First-principles data

Task: estimate the HSE06 hybrid DFT result for Sn2S3Se [Ima2, no. 46].
Answer: calculated max. energy gap near EF 1.602 eV and calculated E_LUMO − E_HOMO 1.602 eV

Task: estimate the PET-MAD-S 1.6 (machine-learned potential) result for the BiPd(11-20) surface [P63/mmc, no. 194] (6.5 Å thin film).
Answer: surface energy γ 0.80 J m-2

Task: estimate the DFT (PBEsol) result for Ta2WMoP4 [Cm, no. 8].
Answer: DOS within ~0.4 eV of EF 0.401 states/eV per atom

Q: What does DFT (PBEsol) give for the Pb4SnSeTe4(11-20) surface [R3m, no. 160] (9.1 Å thin film)?
A: The surface energy γ is 0.32 J m-2.

Task: estimate the DFT-LDA result for the (110) surface of KMnFeAs2 [Cmme] (9.7 Å film) (remark: doubtful: it includes the strain energy of another functional's geometry).
Answer: surface energy γ 1.27 J m-2

Task: estimate the RPBE result for a (100)-oriented film of RuO2 (~11 Å thick).
Answer: work function φ 5.53 eV

Q: What does DFT (PBEsol) give for a neutral Cr vacancy in O3-NaCrO2 [R-3m] (28-atom cell) (remark: not the ground state)?
A: The net spin magnetic moment per cell is 15 μB and the largest single-site spin moment (m_max) is 2.438 μB.

Task: estimate the DFT (PBEsol) result for the point defect Ni_Cu in 3R-LaCuO2 (site fraction 1/8).
Answer: net spin magnetic moment per cell 1 μB and largest single-site spin moment (m_max) 0.836 μB

Q: What does rSCAN give for KLaHfTiO6 [F-43m]?
A: The cell volume per atom is 12.8 A^3/atom.

Q: What does DFT (PBE) give for the neutral point defect Va_Cd (site 2 of 2) in MgCd2Zn3O6 [P3m1, no. 156] (supercell of 36 atoms)?
A: The average nearest-neighbor outward relaxation at the defect site is 0.083 Å and the max. displacement of host atoms is 0.210 Å.

Task: estimate the r2SCAN meta-GGA result for the C40 TaGe2(0001) surface (9.0 Å thin film) (remark: doubtful: it includes the strain energy of another functional's geometry).
Answer: surface energy γ 1.89 J m-2

Q: What does DFT (PBEsol) give for perovskite RbMnF3 [Pm-3m] (remark: not the ground state)?
A: The magnetic moment is 1.00 μB per atom.

Q: What does DFT (PBEsol) give for the InGaO3(0001) surface [R-3, no. 148] (19.1 Å thin film) (remark: doubtful: it includes the strain energy of another functional's geometry)?
A: The surface energy γ is 1.15 J m-2.

Task: estimate the DFT (PBEsol) result for the SnGeO4(010) surface [P21/c, no. 14] (4.7 Å thin film).
Answer: ionization potential 8.07 eV

Q: What does r2SCAN meta-GGA give for alpha-LaC2 (remark: doubtful: it includes the strain energy of another functional's geometry)?
A: The ΔEf is -0.40 eV/atom.
As measured, it has a formation enthalpy of -17 kcal/mol (298 K).

Task: estimate the r2SCAN meta-GGA result for the point defect Si_Al (site 1 of 5) in GaAl5Sb6 [P3m1, no. 156] (site fraction 1/15).
Answer: length of lattice vector a 4.381 Å, unit-cell parameter c 21.29 Å, average bond length at the dopant site (4 nearest neighbors) 2.664 Å and relative change in volume per atom 0.195 %

Q: What does r2SCAN meta-GGA give for the theta-Al2Cu(100) surface [I4/mcm, no. 140] (9.1 Å thin film)?
A: The DOS within ~0.2 eV of EF is 0.366 states/eV per atom.

Task: estimate the r2SCAN meta-GGA result for the neutral point defect Va_O in cubic antiperovskite Na3OCl (40-atom cell, μi = μi(pure element)).
Answer: formation enthalpy 5.45 eV

Task: estimate the DFT (PBEsol) result for SnGe [R-3m, no. 166].
Answer: length of lattice vector a 4.321 Å, unit-cell parameter c 21.17 Å, density 5.568 g cm⁻³, mean distance to the closest neighbouring atom 2.556 Å and shortest distance between non-H atoms 2.465 Å

Task: estimate the DFT-LDA result for the LiCl(10-10) surface [P63mc, no. 186] (3.4 Å thin film) (remark: doubtful: it includes the strain energy of another functional's geometry).
Answer: surface energy γ 0.23 J m-2

Q: What does HSE06@PBE give for the NaBiF6(001) surface [Fm-3m, no. 225] (8.6 Å thin film)?
A: The electron affinity is 6.50 eV.

Task: estimate the DFT (PBE) result for the (0001) surface of TiW4 [R-3m] (13.8 Å film).
Answer: mean distance to the closest neighbouring atom 2.649 Å, slab thickness between the outermost nuclei 12.33 Å and shortest interatomic distance d_min 2.509 Å

Q: What does WC give for Zn5SeTe4 [R3m, no. 160]?
A: The conduction-band effective mass is 0.09 m_0.

Q: What does PET-OMat-S (machine-learned potential) give for the Pd2GeSi(100) surface [Pmn21, no. 31] (5.2 Å thin film)?
A: The surface energy γ is 1.04 J m-2.

Task: estimate the GFN1-xTB (tight binding) result for Ti2Pt3Se10 [P-3m1, no. 164].
Answer: DOS within ~0.4 eV of EF 0.842 states/eV per atom

Task: estimate the vdW-DF2 result for Li9Bi2Sb [Immm, no. 71].
Answer: cell volume per atom 19.8 A^3/atom

Q: What does r2SCAN meta-GGA give for the neutral point defect Va_Cl (next to 2 Br, 4 Cl, 4 Cs and 4 Rb) in Cs2Rb2Cl3Br [Pmm2, no. 25] (biaxial ε∥ = +0.8% on (100) ≡ {110}_tet, 32 atoms/cell)?
A: The net spin magnetic moment per cell is 1 μB and the largest single-site spin moment (m_max) is 0.019 μB.

Task: estimate the DFT (PBE) result for the point defect Au_Be in BeBr2 [P3121, no. 152] (site fraction 1/9).
Answer: substitution energy 3.15 eV

Q: What does DFT (PBE) give for the WNb(010) surface [Cmmm, no. 65] (4.6 Å thin film)?
A: The work function φ is 4.55 eV.

Q: What does DFT (PBE) give for the LuNi2B2C(100) surface [I4/mmm, no. 139] (6.9 Å thin film)?
A: The work function φ is 4.28 eV.

Task: estimate the RPBE result for the (110) surface of ZrTiS2 [P4mm] (7.4 Å film) (remark: doubtful: it includes the strain energy of another functional's geometry).
Answer: surface energy γ 0.28 J m-2

Q: What does PET-OMat-S (machine-learned potential) give for CoNi3GeSi3 [Pm]?
A: The bulk modulus is 164 GPa.